{"compound": "an adlayer of chd on Ru(10-11)", "system": "0.93 nm² cell, chd: 1,3-cyclohexadiene", "method": "r2SCAN+rVV10//rev-vdW-DF2", "remark": "not checked against measurements", "mean adsorption energy per adsorbate (negative if bound) (2.2 per nm²) [eV]": -2.83, "mean adsorption energy per adsorbate (negative if bound) (3.2 per nm²) [eV]": -2.53}